Simulation summary

LiGeCl3 [R-3, #148]
functional: r2SCAN meta-GGA
formation energy: -1.32 eV/atom